hexagonal ordered Si1.5Ge0.5C (space group P6_3mc) by GGA-PBEsol => V/N 13.0 Å^3/atom
orthorhombic hafnium digermanide (space group Cmcm), (001)-plane biaxial strain: +0.5% by PET-OMAD-S (machine-learned potential) => strain energy per atom 0.445 meV/atom, average in-plane stress (tensile positive) 0.831 GPa